formula & symmetry & case & functional & V/N [Å^3/atom] \\
\hline
Hf2TiMoSi4 & No. 47 & external pressure of 16 GPa & DFT (PBE) & 14.5 \\
ordered Sn0.25Ge0.75 & No. 8 & - & SevenNet-l3i5 (machine-learned potential) & 26.7 \\